crystal  symmetry  system  theory  remark  result
niobium  #229  Ir diffusion by exchange with a vacancy, Nb-site substitutional–vacancy pair, vacancy also on the Nb site  r2SCAN  -  Bader charge of Ir (at the transition state) -1.67 e; magnetic moment of Ir (at the transition state) 0 μB; relaxation volume (at the transition state) -11.7 Å³; shortest Ir-Nb distance (at the transition state) 2.74 Å
niobium diboride  #191  Ir-on-B substitution (IrB)  r2SCAN  -  Bader charge of Ir -1.64 e; magnetic moment of Ir 0 μB; relaxation volume 15.7 Å³; shortest Ir-B distance 1.99 Å
bare Ir(111) surface  -  surface Ir atom (bonded to 9 Ir, and to N of the adsorbate; 0.2 Å above the adsorbate-free surface's top heavy atom; one of 2 alike) beside intact adsorbed HfCp(NMe2)3, adsorption density 0.98 nm⁻²  r2SCAN on r2SCAN+rVV10 geometries  partly dissociated, with a bond stretched by over 18%  Bader charge of Ir (ground state) 0.09 e; Bader charge of Ir (with the core hole, counting its charge) -0.06 e
niobium carbide  #225  Ir diffusion by exchange with a vacancy, Nb-site substitutional–vacancy pair, vacancy also on the Nb site  r2SCAN  -  Bader charge of Ir (at the transition state) 0.13 e; magnetic moment of Ir (at the transition state) 0 μB; relaxation volume (at the transition state) 1.1 Å³; shortest Ir-C distance (at the transition state) 2.02 Å